## HfZrN (space group Pmn21), (011) surface
RPBE results
adsorption energy of intact N2 (RPBE): -1.72 eV

## TaNiSi (space group Pnma), (210) surface
RPBE results
adsorption energy of intact N2 (RPBE): -0.53 eV

## Ir1 Ru5(0001) surface (space group P-62m, No. 189)
RPBE results
adsorption energy of intact N2 (RPBE): -0.41 eV

## N1 Ti3 Zn2(2 2 1) surface (space group P4_132, No. 213)
RPBE results
adsorption energy of intact N2 (RPBE): -2.28 eV